formula & symmetry & system & functional & remark & result \\
\hline
SrAl2C2 & I4/mmm, no. 139 & - & HSE06 & - & computed direct gap Eg^dir 2.17 eV; computed band gap with SOC 1.22 eV \\
AcPd2 & Cmcm, no. 63 & - & r2SCAN & - & weighted surface energy of the Wulff shape 0.97 J m-2; Wulff area fraction of the main facet family 35 %; flatness of the equilibrium crystal shape 1.14; elongation ratio of the Wulff shape 1.07; sphericity of the Wulff shape 0.94; ΔEf (5 nm particle) -0.631 eV atom⁻¹ \\
KLa2CuMo4O16 & P1, no. 1 & - & r2SCAN & - & computed bandgap 1.59 eV \\
Sc2ReSi2 & Immm, no. 71 & - & r²SCAN with the RPA's correction & - & average vacancy-set energy with RPA correction 2.69 eV \\
NiGa2 & Pmm2 & (010) surface, no spin & r2SCAN & - & γ_surf 1.24 J m-2 \\
CsHg2 & Imma, no. 74 & - & r²SCAN+rVV10 & - & bulk modulus 16 GPa \\
Li2Sn3O7 & P-1, no. 2 & - & r²SCAN+rVV10 & - & shear elastic modulus 49 GPa; Young's modulus E 122 GPa \\
CuZn2NiS4 & I-42m & - & r2SCAN & - & shear elastic modulus 34 GPa; Young's modulus E 91 GPa \\
Se2S & C2 & - & r²SCAN+rVV10 & - & atomic volume 26.1 Å^3/atom \\
BaSrGe & Pnma, no. 62 & (001) facet & r2SCAN & on (001), with the saddle 0.06 eV below the gas & NH3 dissociation barrier starting from the gas-phase molecule at the r2SCAN level 0.00 eV \\
europium(II) metaborate & C2/c, no. 15 & (100) facet & r2SCAN & - & γ_surf 0.39 J m-2 \\
CuCdAlS3 & Cm & - & r²SCANh & - & net magnetization 0.00 μ_B/atom \\
MoOsAlSi2 & I4mm & - & r2SCAN & - & bulk modulus 221 GPa \\
tripotassium tetracyanocuprate & R3c, no. 161 & - & r²SCAN+rVV10 & - & computed bandgap 4.30 eV \\
LiMgCd2BeInS6 & P2/m, no. 10 & (001) facet & HSE06, as a correction to r²SCAN+rVV10 & - & HSE06 E_vac − E_VBM at the most stable surface 7.44 eV; HSE06 electron affinity 4.57 eV \\
Cu2Si2O5 & Cmcm, no. 63 & - & r2SCAN & - & net magnetization 0.00 μ_B/atom \\